First-principles data

[r²SCAN+rVV10] clean Si(001)-2x1, reaction BH3(g) → BH2* + H* (dissociative adsorption) at neighbouring atoms of two dimers in one row (bare Ge and bare Ge), cell cross-section 2.36 nm² parallel to the surface: B-Ge distance at the transition state (a bond that the reaction forms) = 2.09 Å, H-Ge distance at the transition state (a bond that the reaction forms) = 1.62 Å, B-H distance at the transition state (a bond that the reaction breaks) = 1.88 Å, lower bound on the transition state's imaginary frequency = 427 cm-1
[rev-vdW-DF2] reaction Ru(cymene)(chd)* → Ru(cyclo[C(C(CH3)2)CHCHC(CH3)CHCH])(chd)* + H* on Ru(0001) precovered with 5.7 NH per nm², 1.59 nm² cell, chd: 1,3-cyclohexadiene, cymene: p-cymene (remark: this method missed its lab check on clean surfaces' barriers; the barrier may be too high, as the path starts above the reactants' lowest state; any barrier to entering the layer is left out): energy of the transition state relative to the gas-phase reactant = -0.35 eV